First-principles data

Li2GaAlO4 [P2/m] by r2SCAN => G-modulus 99 GPa, elastic modulus (E) 243 GPa
tetragonal barium magnesium disilicate by HSE06 with spin-orbit coupling where it matters, at 300 K => density of states effective mass for electrons mde with the HSE06 hybrid functional 0.48 mₑ
V₆Hf₂Co₂TlNa₅O₂₄ [#5] by r2SCAN => G-modulus 33 GPa, elastic modulus (E) 87 GPa
Bi2Hf46O94(O2) [Imm2] by r2SCAN => total magnetic moment per atom 0.00 μB per atom
W₄V₈Hf₇PtO₄₈ [#1] by HSE06 => theoretical E_gap 3.81 eV
Li₃SiS [#166], neutral S vacancy by r2SCAN => net magnetic moment of the vacancy supercell relative to the pristine supercell 0.00 μ_B
BaMgSi (barium magnesium silicide) [#129] by r²SCAN+rVV10 => specific surface energy of the easiest face in its most favourable termination 0.40 J/m^2, Φ (lowest-energy face, lowest-energy termination) 1.71 eV
W₂Si (tungsten silicide) [#70] by r2SCAN => atomic volume 14.4 Å^3/atom